r²SCAN gives intermetallic MgYPt2 [Fm-3m] a heat of formation of -1.07 eV/atom.

BLYP gives intermetallic Hf3Mo2Pd [P4/mmm] (remark: doubtful: it includes the strain energy of another functional's geometry) a heat of formation of -0.31 eV/atom.